Calculated properties

## Hf$_{3}$Al$_{2}$ in P4$_{2}$/mnm
r²SCAN results
electronic DOS in a window of about ±0.4 eV centered on the Fermi energy: 0.842 states/eV per atom

## HfTiTe$_{4}$ in P$\bar{3}$m1, I$_{\mathrm{Te}}$ (site 2 of 4), 1 out of 24
HSE06+D3(BJ) results
electronic DOS in a window of about ±0.4 eV centered on the Fermi energy: 0.314 states/eV per atom

## L12 Pt3In in Pm-3m, Mo substituting for In, 1 in 8
r²SCAN+SOC results
electronic DOS in a window of about ±0.4 eV centered on the Fermi energy: 0.552 states/eV per atom

## Nb10Sn7 in P-31m, Cd substituting for Sn (6-fold site), 1 in 14
MS1 results
electronic DOS in a window of about ±0.4 eV centered on the Fermi energy: 0.563 states/eV per atom

## ZnIn$_{7}$ in Fm$\bar{3}$m, Mg$_{\mathrm{Zn}}$, 1 out of 4
GGA-PBEsol results
remark: doubtful
electronic DOS in a window of about ±0.4 eV centered on the Fermi energy: 0.530 states/eV per atom

## Mg2HfZrRh4 in P4/mmm, neutral Rh vacancy, 32-atom cell
HSEsol results
electronic DOS in a window of about ±0.4 eV centered on the Fermi energy: 0.297 states/eV per atom

## Sc$_{4}$InGaN$_{2}$ in P$\bar{6}$m2, Ga$_{\mathrm{N}}$[0], 32-atom supercell
HSE results
electronic DOS in a window of about ±0.4 eV centered on the Fermi energy: 0.401 states/eV per atom

## ZrNi$_{5}$As in P4/mmm, Ga$_{\mathrm{As}}$, 1 out of 4
HSE results
electronic DOS in a window of about ±0.4 eV centered on the Fermi energy: 0.268 states/eV per atom